crystal  symmetry  case  functional  remark  result  experiment
monoclinic Pd5Te (palladium telluride)  C2/m  (010) face, 11.9 Å film  PET-OMat-S (machine-learned potential)  -  surface energy 1.32 J/m2  -
trigonal Co-Au-Cu-Sn compound CoAuCuSn3  P-3m1  (10-10) face, 10.6 Å film  r2SCAN  -  mean distance to the nearest neighbour 2.573 Å; distance between the film's outermost nuclei 9.369 Å; shortest distance between two atoms 2.472 Å  -
spinel MgTi2O4  -  Ni_Ti center, 25% Ni  PBEsol  -  density of states within about 0.4 eV of the Fermi level 0.480 states/eV per atom; spin polarisation near the Fermi level -3.54 %; net spin moment of the cell 3.01 μB; largest spin moment on one atom 1.380 μB  -
spinel Ni2GeO4  -  -  N12  -  largest spin moment on one atom 1.509 μB  ordered moment 2.2 μB (cubic, for Ni, 4.2 K)
tetragonal Ca-Ag-Ga compound CaAg2Ga2  P4/nmm  (100) face, 6.4 Å film  GAM  -  calculated band gap 0.00 eV  -
orthorhombic Mg2Pb3Se3Te2  Imm2  -  SCAN+rVV10  doubtful: it includes the strain energy of another functional's geometry  formation energy -0.71 eV/atom  -
orthorhombic TaCuGe (tantalum copper germanide)  Pnma  -  PBEsol  -  lowest optical phonon at the zone centre (negative if imaginary) 55.67 cm⁻¹  -
Hf3NiGe2  Pnma  -  PET-OMat-S (machine-learned potential)  -  formation energy -0.65 eV/atom  -
CuMoO4-III  P-1  (100) surface, 4.6 Å film  HSE06  not the ground state  calculated band gap 2.00 eV  -
Cs3Ag2Cl3Br2  I4/mmm  (100) surface, 7.7 Å film  BEEF-vdW  -  calculated smallest direct gap 2.743 eV  -
InAl2NP2  I-4m2  -  HISS  -  mean electron effective mass 0.17 m_e  -
monoclinic Zr3NbSi4C8  Pm  Zr_Si^0 center (site 4 of 4), 32-atom cell, from the pure elements  HSE06  doubtful: it includes the strain energy of another functional's geometry  formation energy -0.15 eV  -
trigonal Si2GeSn  P-3m1  V_Si^0 center (next to 1 Ge and 3 Sn), 32-atom cell, from the pure elements  PET-OMat-S (machine-learned potential)  -  formation energy 1.27 eV  -
rock-salt TiC  Fm-3m  Se_C center, 1 in 27  HSE06  -  density of states within about 0.4 eV of the Fermi level 0.131 states/eV per atom  -
Hf2Pt2S3Se5  -  V_Se^0 center (site 2 of 3) in a sheet, 36-atom cell  r2SCAN  doubtful  ionization energy 5.76 eV  -
rhombohedral Ti2CSb  R-3m  (11-20) face, 9.6 Å film  PBEsol  -  calculated band gap 0.00 eV  -
ZrRu2Si2  I4/mmm  -  r2SCAN  -  lattice constant a 4.078 Å; lattice constant c 9.329 Å; density 7.482 g/cm³; mean distance to the nearest neighbour 2.492 Å; shortest distance between two atoms 2.340 Å  -
orthorhombic La-Zn-Al compound LaZnAl  Pnma  Al_Zn^0 center, 24-atom cell, from the pure elements  r2SCAN  -  formation energy 0.08 eV  -
trigonal NbTi2Si2C5  P3m1  Ge_Si center (site 1 of 2), 1 in 8  r²SCAN+SOC  -  density of states within about 0.4 eV of the Fermi level 0.307 states/eV per atom  -
BaCaZn  P4/nmm  (110) surface, 8.1 Å film  HSE06  -  work function 2.60 eV  -
Tl2MnSiSe4  I-42m  (100) surface, 4.0 Å film  PBEsol  not the ground state  net magnetic moment 0.62 μB/atom  -
cubic Ta-Rh-Cu-Ga compound TaRhCuGa  F-43m  V_Ga^0 center, 32-atom cell  r2SCAN  -  mean outward shift of the defect site's first shell of neighbours -0.521 Å; largest shift of a host atom 1.088 Å  -
hexagonal Sc-Cu-In compound ScCuIn  P6_3/mmc  (11-20) face, 4.5 Å film  PBEsol  -  calculated band gap 0.00 eV  -
monoclinic NaInGe2O6  C2/c  Na_In^0 center, 40-atom cell, from the pure elements  r2SCAN  -  formation energy 4.93 eV  -